Calculated properties

Within DFT (r2SCAN), a (1 0 0)-oriented Sc4Mg3Ga surface (P4/mmm) (4 Sc termination above Mg3Ga) is found to have a workfunction of 3.1 eV.

a (1 0 1)-oriented GeSi3 surface (P-4m2) (2 Si termination above GeSi, from the bulk band edges) was studied in DFT (r2SCAN), where its ionisation energy equals 4.9 eV.